First-principles data

| crystal | system | functional | remark | result |
|---|---|---|---|---|
| AlN(10-10) passivated with a single OH on every outermost Al and a single H on every outermost N | etch step *Al + *NH2 + HBr(g) → *Al-Br + NH3(g) (HBr turning NH2 into NH3; once the site has reacted with 1 HBr), 0.93 nm² surface cell | HSE06-D3(BJ)//r2SCAN+rVV10 | not checked against measurements; other bonds change too; the surface is metastable, as it has a lower form | overall reaction energy at the best site identified (reactants and products both separated) 0.14 eV |
| Si(100)-(2×1), with one H on each dimer atom | etch step (*Si)2(*SiH)Si• + F2(g) → (*Si)2(*SiH)SiF + F(g) (the dangling bond taking F from F2), 1.18 nm² cell | rev-vdW-DF2//r2SCAN+rVV10 | not checked against measurements; other bonds change too | ΔE (separated reactants → separated products) -3.66 eV; energy of the adsorbed products relative to the separated reactants -7.76 eV; E_des of the gaseous product 4.10 eV |
| reaction Al(CH3)3* → Al(CH3)2* + CH3* on Al-terminated γ-TiAl(110) precovered with 8.8 Cl per nm² | surface cell area 1.37 nm² | RPBE//rev-vdW-DF2 | this method puts whole depositions too far uphill; the surface itself rearranges; the layer rearranges into a lower form than its reference; an adsorbed state may be short-lived; the layer has a lower arrangement that the search missed; the search may have missed a lower arrangement of the layer; may include a further rebuilding of the surface; the layer is metastable | reaction energy relative to isolated adsorbed species, without coadsorbate interactions -0.55 eV |
| fluorinated monoclinic HfO2(-111), with 18.3 F per nm² | ligand transfer F* + Al(CH3)3 → CH3* + AlF(CH3)2, which hands CH3 to a top Hf atom (originally bonded to 5 F and 3 O; already with 2 CH3 in place of as many F), 1.31 nm² cell | ωB97M-V//r2SCAN+rVV10 | not checked against measurements; a surface atom is also pulled from its site; the starting surface has a lower form; the surface is metastable, as it has a lower form | ΔE_rxn (separated reactants → separated products) 1.00 eV; reaction energy before product desorption, relative to the separated reactants -1.23 eV; energy to desorb the gaseous product 2.23 eV |
| CCCC(C)O* → CCCCC* + O* on θ-CuAl₂(101) (Al/Cu-terminated) | - | rev-vdW-DF2 | not checked against measurements; the surface itself rearranges | reaction energy relative to isolated adsorbed species, without coadsorbate interactions -0.94 eV |
| the reaction MoH2* → MoH* + H* on Mo/Si-terminated tetragonal MoSi2(110) | - | r2SCAN+rVV10//rev-vdW-DF2 | this method puts whole depositions too far uphill | reaction energy relative to isolated adsorbed species, without coadsorbate interactions 0.89 eV |
| reaction AlH2(hfac)* → AlH2* + hfac* on Al/Cu-terminated η2-CuAl(001) (axes b < c < a) | hfac: hexafluoroacetylacetonate | RPBE//rev-vdW-DF2 | this method puts whole depositions too far uphill | reaction energy relative to isolated adsorbed species, without coadsorbate interactions 0.61 eV |
| bare Ge(111), with adatoms and rest atoms (2×2) | etch step F2(g) → 2 F (each on 1 Ge) (F2 breaking its F-F bond), 1.66 nm² surface cell | r2SCAN+rVV10 | not checked against measurements | E_rxn (product minus isolated reactants) -7.21 eV |
| the reaction HCOOH* → HCO* + OH* on Mo(321) precovered with 9.0 CO per nm² | 1.11 nm² cell | RPBE//rev-vdW-DF2 | not checked against measurements; the surface itself rearranges; the layer rearranges into a higher form than its reference, and a lower one may exist; the layer has a lower arrangement that the search missed; the search may have missed a lower arrangement of the layer | reaction energy relative to isolated adsorbed species, without coadsorbate interactions -0.98 eV |
| HBr* decomposition into Br* and H* on the Al-terminated (110) surface of D0₂₃-structured ZrAl₃ | - | RPBE//rev-vdW-DF2 | not checked against measurements | reaction energy relative to isolated adsorbed species, without coadsorbate interactions -1.81 eV |
| the reaction CHCCHCHO* → CHCHCCH* + O* on Rh(100) | - | rev-vdW-DF2 | not checked against measurements | reaction energy relative to isolated adsorbed species, without coadsorbate interactions -0.06 eV |
| the reaction Al(CH3)3* → Al(CH3)2* + CH3* on Al/Sc-terminated Al3Sc(111) precovered with 8.6 CH3 per nm² | 1.16 nm² cell | r2SCAN+rVV10//rev-vdW-DF2 | this method puts whole depositions too far uphill | reaction energy relative to isolated adsorbed species, without coadsorbate interactions 1.04 eV |